Calculated properties

Task: estimate the B3LYP-D4/C-PCM with 12 explicit outer waters result for aqueous [Ni(H2O)6]³⁺ (octahedral, doublet).
Answer: mean bond length from Ni to water 1.971 Å, mean number of hydrogen bonds donated to the outer waters 12 and mean number of hydrogen bonds accepted from the outer waters 2

Q: What does RPBE-D3//r²SCAN+rVV10 give for Mo(C6H6)2 adsorbed on the clean Cu2O(111) surface (undissociated, 0.81 molecules/nm²) (remark: not checked against measurements; at best metastable, as a reacted form is lower in r2SCAN+rVV10)?
A: The adsorption energy (negative if bound) is -1.35 eV.

Task: estimate the ωB97M-V//ωB97X-D3(BJ) result for the gas-phase dissociative ionization e⁻ + Zr(vinyl)Cl3 → ZrCl3 + C2H3⁺ + 2 e⁻ (remark: not checked against measurements).
Answer: thermochemical threshold energy at 0 K 11.84 eV

Task: estimate the DD-RSH-CAM result for tungsten-site copper (Cu_W) in tungstenite (WS2) [P63/mmc] (remark: this method missed its lab check).
Answer: highest stable charge 0.00 e

Task: estimate the rev-vdW-DF2 result for the reaction Cu(acac)* → Cu(CH3C(O)CHC(CH2)O)* + H* on Al-terminated θ-CuAl2(001) (acac: acetylacetonate) (remark: the surface itself rearranges).
Answer: C-H distance in the transition state (breaking bond) 1.61 Å, magnitude of the transition state's imaginary frequency (rigid slab) 882 cm-1, net Bader charge on the adsorbate in the transition state -2.55 e and zero-point correction to the forward barrier -0.17 eV

Task: estimate the transition-state theory on HSE06-D3(BJ)//r²SCAN+rVV10 result for the reaction Ge-H* + GeH4 → Ge-GeH3* + H2 on H-terminated Ge(100)-(2×1), one H per surface dimer atom (1.28 nm² slab cell, gas phase at 10 Pa) (remark: r2SCAN+rVV10 missed its lab check on sticking probabilities; other bonds change too).
Answer: Arrhenius activation energy of the reaction from the adsorbed state (250 °C) 1.83 eV, log10 of the rate constant of the reaction from the adsorbed state in s⁻¹ (250 °C) -5.5, log10 of the reverse rate constant in s⁻¹ (250 °C) -11.0 and log10 of the reaction probability per collision (250 °C) -17.5

Q: What does r2SCAN give for a Ga atom (bonded to 5 O; to 4 O without the defect; 3.33 Å from the defect) at an O vacancy holding one H (charge +1; as H on metal; the missing O was bonded to 2 In and 1 Zn; nearest metals Zn at 1.8 Å, In at 2.1 Å, In at 2.1 Å, Ga at 3.3 Å and Zn at 3.5 Å) in amorphous InGaZnO4 (cooled at 3 K/ps) (remark: not checked against measurements; a learned potential made the glass; without the cell's charged background, about 0.2 eV higher per unit of positive charge; with the core hole its sign may differ)?
A: The initial-state Ga 1s binding-energy shift (relative to its element's mean in the defect-free film) is 0.17 eV and the initial-state Ga 1s binding-energy shift (relative to the same atom without the defect) is 0.17 eV.

Q: What does HISS + transition-state theory with r²SCAN prefactors give for an O vacancy holding two H in amorphous In-Zn oxide (In:Zn = 5:1) (mean over sites) (remark: a learned potential made the glass; not checked against measurements; a larger cell would probably lower r2SCAN's barrier at some sites)?
A: The log10 of the lowest-barrier hop's rate per second (charge 0, from two H on metals to one H on metal and a hydroxyl, at 100 °C) is -2.9, the log10 of the lowest-barrier hop's rate per second (charge 0, from two H on metals to one H on metal and a hydroxyl, at 250 °C) is 1.7 and the log10 of the lowest-barrier hop's rate per second (charge 0, from two H on metals to one H on metal and a hydroxyl, at 400 °C) is 4.3.

Task: estimate the LAK on r²SCAN geometries result for a hydroxyl's H at interstitial H (charge -1; with two electrons trapped on metals) in amorphous multicomponent oxide with In, Ga and Zn cations in a mole ratio of 10:1:1 (remark: such values missed their lab check, which had only other elements; a learned potential made the glass; most sites may ionize in a larger cell; some sites aren't minima in HSE06; most sites include a lasting rearrangement of the glass; most sites are probably less stable than at charge +1).
Answer: size of the quadrupole coupling C_Q of ²H (mean over the 7 sites where its O is bonded to 3 In) 0.258 MHz

Q: What does rev-vdW-DF2 give for the reaction Rh(CH2CHCH2)2(CH2CHCH)* → Rh(CH2CHCH2)2* + CH2CHCH* on Si-terminated MnP-type RhSi(011) (axes b < a < c) (remark: this method missed its lab check; the saddle has no imaginary mode on a rigid slab; the barrier may be too low, as DFT didn't follow the whole path)?
A: The activation barrier from the adsorbed reactant is 0.73 eV.

Task: estimate the ωB97M-V//ωB97X-D3(BJ) result for the gas-phase dissociative electron attachment e⁻ + n-C3F7I → CF3CF2CFI + F⁻ (parent molecule: heptafluoro-1-iodopropane) (remark: not checked against measurements).
Answer: thermochemical threshold energy at 0 K 1.51 eV

Q: What does r²SCAN+rVV10 give for BMe3 adsorbed on Si(100)-(2×1), with one H on each dimer atom (coverage 0.85 per nm², intact)?
A: The shortest nonbonded distance from adsorbate B to surface H is 2.47 Å and the largest change in C-H bond length on adsorption is 0.010 Å.